Computed values

TiRuS3 (space group R3c) by r2SCAN+rVV10 -> density ρ 4.90 g/cm³, ΔE vs. competing phases 50 meV atom⁻¹, cohesion energy 5.29 eV per atom
monoclinic LaHfAsO6 (space group P21/c) by the learned potential PET-MAD, at its own relaxed structure and not DFT's -> volume V after geometry optimisation with a machine-learned force field 13.34 Å³/atom, E_f (MLIP energies, MLIP-relaxed geometries) -2.916 eV per atom, energy relative to competing phases from a machine-learning potential at its own optimized geometries 91 meV atom⁻¹